Simulation summary

monoclinic Sr₂CoWO₆
functional: r²SCAN+U
calculated electronic band gap: 2.64 eV